Calculated properties

PBEsol on r2SCAN geometries run on Ni2Al3 (No. 164), vacancy-mediated tungsten diffusion, Ni-site substitutional–vacancy pair, vacancy also on the Ni site (remark: not checked against measurements; an upper bound; activation energies built on it missed their lab check) finished: barrier to migration parallel to the (001) plane = 2.43 eV, E_m (3D), upper bound = 3.15 eV, highest saddle-point energy for solute jumps, relative to the most stable solute–vacancy pair = 2.12 eV
TASK run on V_O + Cl near the interface of o-HfO2(100) on amorphous SiO2, 0.7 Å from interface 1, on the orthorhombic HfO2 side (remark: one site in one model; a metastable level in HSE06; the same calculation in HSE06 missed its lab check) finished: Fermi energy, from the orthorhombic HfO2 VBM, at which charge states +1 and 0 are equally stable = 5.29 eV, Fermi energy, from the orthorhombic HfO2 VBM, at which charge states 0 and -1 are equally stable = 4.94 eV
LAK + Landauer transport run on Sn at the Σ = 9 (114)[1-10] symmetric tilt grain boundary in fcc Rh, on Rh sites, solute coverage 0.82 atoms/nm² (remark: the same calculation in r2SCAN missed its lab check on pure metals' clean boundaries; may not be converged) finished: change in specific resistance relative to the clean grain boundary = 0.048 fΩ m², ASR (area-specific resistance) = 0.447 fΩ m², mean electron reflection probability = 51.7 %, areal Landauer conductance = 1.156 ×10¹⁵ S/m²
r2SCAN+rVV10 run on monoclinic (P21/c) HfO2 with Y on 6.25% of the cation sites and V on 6.25% of the cation sites, stress-free, one quasi-random Hf28Y2V2O64 cell finished: mean Bader net atomic charge on yttrium = 2.24 e, mean Bader net atomic charge on hafnium = 2.72 e, mean Bader net atomic charge on vanadium = 2.36 e, mean Bader net atomic charge on oxygen = -1.33 e
DD-PBE0 on HSE06 geometries run on sinoite (Si2N2O), substitutional vanadium on the silicon site, charge -2, spin 3/2, about C1 symmetry, nucleus: Si with 1 O at 1.65 Å and 3 N at 1.65 to 1.76 Å, 2.99 Å from the atom with the most spin (remark: the isotropic part lacks core polarization) finished: isotropic hyperfine constant a(²⁹Si) = -7.95 MHz, ²⁹Si dipolar hyperfine coupling T (A∥ = a_iso + 2T) = -0.36 MHz
PBEsol on HSE06 geometries run on 3C-SiC (F-43m), B on C's site next to B on Si's site, 3C polytype, charge -1, spin 1/2, about C3v symmetry, nucleus: Si with 4 C at 1.89 to 1.90 Å, 4.66 Å from the atom with the most spin, mean of 3 alike (remark: the isotropic part lacks core polarization) finished: isotropic hyperfine constant a(²⁹Si) = -24.6 MHz, ²⁹Si dipolar hyperfine coupling T (A∥ = a_iso + 2T) = -3.69 MHz
LAK on r2SCAN geometries run on amorphous In-Zn oxide (In:Zn = 5:1), O atom (bonded to 4 In at 2.07 to 2.26 Å), defect-free, quenched sample 3 (remark: such values missed their lab check; a learned potential made the glass) finished: ¹⁷O quadrupolar coupling constant C_Q = -1.71 MHz
RPBE//rev-vdW-DF2 run on SiH2CH3/NbSi2(10-12) (Si termination, N(CH3)2 precoverage 3.9 nm⁻²), supercell area of 1.53 nm² (remark: the same calculation in rev-vdW-DF2 missed its lab check on clean surfaces; the surface itself rearranges) finished: ΔE_f (vs. CH4(g), SiH4(g), H2(g)) = 0.87 eV, ΔΔE_ads vs. clean surface (positive = weaker binding) = 0.94 eV
optB88-vdW//rev-vdW-DF2 run on the reaction TiCpCl3(g) + 1/2 Si2Cl6(g) + 7/2 H2(g) → TiSi(s) + CpH(g) + 6 HCl(g) (remark: this method missed its lab check, putting depositions too far uphill) finished: electronic energy change of the reaction, ΔE = 5.94 eV, reaction free energy at 200 °C with each gas at 1 bar = 4.49 eV, reaction free energy at 300 °C with each gas at 1 bar = 4.18 eV, reaction free energy at 400 °C with each gas at 1 bar = 3.89 eV
rev-vdW-DF2 run on CF2C(O)CHC(CF)O on Al/Cu-terminated η2-CuAl(001) (axis setting b < c < a) finished: net Bader charge of the adsorbate = -3.40 e, adsorption-induced work function shift Δφ for a surface area of 1.48 nm² per adsorbate = 0.59 eV, highest harmonic vibrational frequency of the adsorbate = 3070 cm^-1
PW6B95-D3(BJ)//ωB97X-D3(BJ) run on product complex of the gas-phase protonolysis Zr(N(CH3)2)4 + HCl → Zr(N(CH3)2)3Cl + HN(CH3)2, 2S+1 = 1 (remark: not checked against measurements) finished: H − H(separated reactants) at 298 K = -182.3 kJ/mol
ωB97M-V/SMD//B3LYP-D4 run on intermediate in the aqueous cleavage of the Si-N bond of Si(CH3)(OH)2-NHSiH3 (a cluster model of SiCN) by two HF, 3 further explicit waters, etchant at 1 mol/L, its parts already together, associative path; at this point: adduct finished: Si-N WBO (bond to leaving group) = 0.36, intrinsic atomic orbital partial charge on the central silicon atom = 1.80 e, leaving N atom charge (IAO) = -0.94 e, bond order (Wiberg) of the new Si–F linkage = 0.51